Simulation summary

Q: What does r²SCAN give for orthorhombic SrPt₅Ge₂ (Immm)?
A: The density of states at the Fermi level is 0.31 per eV per atom.

Task: estimate the r²SCAN result for monoclinic YNi₁₁Si (C2/m).
Answer: density of states at the Fermi level 1.04 per eV per atom

Task: estimate the r²SCAN result for monoclinic HfZn₂Ga₅ (C2/m).
Answer: density of states at the Fermi level 0.30 per eV per atom

Q: What does r²SCAN give for rhombohedral MgNb₃Fe₈ (R3m)?
A: The density of states at the Fermi level is 0.82 per eV per atom.